Computed values

formula, symmetry, theory, remark, net magnetic moment [μB per atom]
Sc2HfZr4Ir3, P4/mbm, DFT-r2SCAN, -, 0.00
orthorhombic As1 Ge1 P1 Zn1, "I212121, #24", DFT-r2SCAN, -, 0.00
orthorhombic Be1 Ge1 N2, "Pmc21, #26", DFT-HSE06, -, 0.00
hexagonal cesium yttrium telluride (CsYTe2), "P63/mmc, #194", r2SCAN+rVV10, -, 0.00
trigonal Hg1 O6 Te1 Zr1, "P312, #149", DFT-r2SCAN, -, 0.00
hexagonal calcium platinum arsenide (CaPtAs), "P-6m2, #187", DFT-r2SCAN, -, 0.00
CaWN3, P1, DFT-r2SCAN, -, 0.00
Zr4P3Te, P-6m2, DFT-PBEsol, -, 0.00
monoclinic Ag4 S6 Se1 Te1, "Cm, #8", DFT-PBEsol, -, 0.00
monoclinic sodium amide (NaNH2), "C2/c, #15", r2SCAN+D3, -, 0.00
ZrReH6, R3m, DFT-r2SCAN, the magnetic order is undecided, 0.12
hexagonal strontium beryllium germanide (SrBeGe), "P63/mmc, #194", r2SCAN+rVV10, -, 0.00
monoclinic MoO3·H2O, "C2, #5", r2SCAN+D4, -, 0.00
VMoP2, P-6m2, DFT-r2SCAN, -, 0.00
tetragonal Cs1 N6 Rb1, "P4/nbm, #125", DFT-r2SCAN, -, 0.00
cubic magnesium orthogermanate (Mg2GeO4), "Fd-3m, #227", DFT-r2SCAN, -, 0.00